Calculated properties

We ran r²SCAN on AlSb (F-43m) with Ge on 3.12% of the Sb sites (5.4×10²⁰ cm⁻³) (periodic array of neutral dopants, at the undoped r2SCAN+rVV10 lattice, no spin-orbit coupling) (remark: not checked against measurements) and found that its doping-induced valence band edge shift (aligned at the host cores) is 0.074 eV, its valence-band-edge spectral weight after doping is 99 %, its percentage contribution of germanium to the valence band maximum (VBM) is 3.4 %, its CBM energy of the doped crystal relative to the pristine CBM, after alignment at the host cores is 0.045 eV, its band-unfolding weight of the CBM state is 100 % and its Ge contribution to the conduction band minimum is 0.6 %. We ran r²SCAN+rVV10 on Ge(100)-(2×1):Cl (one Cl per dimer atom) with 6.3 O per nm² adsorbed (1.28 nm^2 surface supercell) (remark: a rebuilt layer, which a real surface needn't reach; this method missed its lab check on level shifts) and found that its vacuum level offset between the modified and unmodified surfaces (modified minus unmodified), referenced to the bulk-like region of the slab is 0.00 eV. When an interstitial H atom near the interface of In<sub>0.5</sub>Ga<sub>0.5</sub>P strained in-plane to GaAs(001) (5.3 Å into In<sub>0.5</sub>Ga<sub>0.5</sub>P from interface 1, charge +1 configuration bonded to 1 P, charge -1 configuration bonded to 1 Ga) is calculated with HSE06 (remark: one site in one model; its depth differs with its charge; this method missed its lab check), the trap energy E<sub>T</sub> − E<sub>V</sub> for the +1/-1 transition, with respect to the GaAs valence band is 0.86 eV, the E<sub>CBM</sub>(GaAs) − ε(+1/-1) is 0.39 eV, the trap energy E<sub>T</sub> − E<sub>V</sub> for the +1/-1 transition, with respect to the In<sub>0.5</sub>Ga<sub>0.5</sub>P valence band is 1.21 eV and the E<sub>CBM</sub>(In<sub>0.5</sub>Ga<sub>0.5</sub>P) − ε(+1/-1) is 0.55 eV. When Li_Ti in a-TiSi (avg. over sites) is calculated with RPBE on r²SCAN geometries (remark: not checked against measurements; a learned potential made the glass; only 2 sites gave a value; sites were chosen for an easy hop of the host's atom), the vacancy-hop activation energy relative to Ti self-diffusion (migration barrier difference minus binding energy) is -0.69 eV. When a Zn atom (bonded to 4 O at 1.99 to 2.02 Å) in amorphous gallium zinc oxide with an atomic Ga:Zn ratio of 1:5 (quenched sample no. 4, free of defects) is calculated with LAK on r²SCAN geometries (remark: such values missed their lab check; a learned potential made the glass), the QCC C_Q for Zn-67 is -8.2 MHz. When Ga<sub>i</sub> diffusion in titanium diboride (TiB<sub>2</sub>) (No. 191) is calculated with optB86b-vdW on r²SCAN geometries (remark: not checked against measurements; may not be converged with the cell's size), the highest saddle-point energy along the Ga diffusion path relative to bulk Ga is 11.92 eV. We ran harmonic transition-state theory on rev-vdW-DF2 on the reaction SiHCl3* → SiHCl2* + Cl* on Ni-terminated δ-Ni2Si(100) (axes b < a < c) precovered with 13.4 Si per nm² (1.05 nm² cell) (remark: this method missed its lab check on clean surfaces' barriers; the surface itself rearranges) and found that its base-10 logarithm of the per-site reverse rate constant in s⁻¹ at 300 °C and unit coverages is -4.0. When Ru (Fm-3m) (in shear on (110) along [1-10], other stresses relaxed) is calculated with r²SCAN, the lowest Christoffel eigenvalue ρv² over all propagation directions at 7% shear strain is 132.9 GPa and the lowest Christoffel eigenvalue ρv² over all propagation directions at 10.5% shear strain is 133.1 GPa. We ran binary-encounter-Bethe (BEB) theory on Hartree-Fock orbitals with an ωB97M-V threshold on gaseous Co(CO)3(NO) (name: tricarbonyl(nitrosyl)cobalt) (remark: not checked against measurements; its ionization threshold is unsure; spin-contaminated) and found that its total electron-impact ionization cross section Q<sub>ion</sub>(10 eV) is 0.318 Å², its total electron-impact ionization cross section Q<sub>ion</sub>(12 eV) is 0.677 Å², its total electron-impact ionization cross section Q<sub>ion</sub>(15 eV) is 1.21 Å² and its total electron-impact ionization cross section Q<sub>ion</sub>(20 eV) is 2.55 Å². When polar orthorhombic (Pca21) Hf0.5Zr0.5O2 with Sn on 6.25% of the cation sites ((111) film at -2% biaxial strain, one quasi-random Hf15Zr15Sn2O64 cell, single domain, axis 1 the long one and 3 along the polarization as counted from fluorite) is calculated with PBEsol (remark: not checked against measurements), the piezoelectric tensor element e33 is -1.94 C/m2, the piezoelectric tensor element e31 is -1.39 C/m2, the piezoelectric tensor element e32 is -1.69 C/m2, the piezoelectric tensor element e15 is -0.18 C/m2 and the piezoelectric tensor element e24 is 0.70 C/m2. When a Si vacancy with added 4 H near the interface of Si<sub>3</sub>N<sub>4</sub> on Si(001) (at a depth of 1.2 Å in the Si from interface 1) is calculated with HSE06 (remark: one site in one model; includes a wider rearrangement of the stack; the carrier is trapped on other atoms nearby; not checked against measurements), the binding energy (positive if bound) relative to 4 separate atoms of interstitial H 8.5 Å into the Si (Fermi level at mid-gap of Si) is 7.48 eV and the binding energy (positive if bound) relative to 4 separate atoms of interstitial H 8.5 Å into the Si (Fermi level at the CBM of Si) is 6.91 eV. When a free-standing graphene sheet with a six-atom vacancy (one ring), O substituted at its 6 edge sites and one NO molecule on top is calculated with r²SCAN+rVV10, the zero-point energy shift of the penetration transition state relative to the free-gas limit is 0.035 eV. When the reaction H2O(g) → O(surface) + H2(g) on 4H-SiC(11-20) with 14.9 O per nm² adsorbed onto the initially bare surface (1.07 nm^2 surface supercell) is calculated with r²SCAN+rVV10 (remark: this method missed its lab check on metals; a lower structure may exist; a rebuilt layer, which a real surface needn't reach), the cumulative average reaction energy up to this coverage, starting from zero is -1.50 eV. When the complex formed by a Ga-on-As antisite and H at an interstitial site in zinc-blende gallium arsenide (No. 216) (charge 0, spin 1/2, about Cs symmetry, nucleus: Ga with 3 As at 2.43 to 2.45 Å, 1 Ga at 2.57 Å and 1 H at 2.74 Å, 2.57 Å from the atom with the most spin) is calculated with r²SCAN on HSE06 geometries, the net unpaired spin inside the atomic Voronoi polyhedron is 0.191 electrons. We ran r²SCAN on HSE06 geometries on an In-on-P antisite in cubic indium phosphide (No. 216) (charge +3, spin 1/2, about Cs symmetry, nucleus: P with 4 In at 2.54 to 2.56 Å, 7.39 Å from the atom with the most spin, mean of 2 alike) (remark: this charge is never the stable one) and found that its net unpaired spin inside the atomic Voronoi polyhedron is 0.018 electrons. We ran RPBE on rescaled rev-vdW-DF2 geometries on interstitial N in the subsurface of Al/Ru-terminated RuAl(110) (most favorable subsurface site in the top 2.15 Å for the most weakly adsorbed atom at a coverage of 5.3 N atoms per nm² (4 per supercell), the rest left on the surface) (remark: the same calculation in rev-vdW-DF2 missed its lab check on pure metals) and found that its energy relative to the N adatom is 1.13 eV.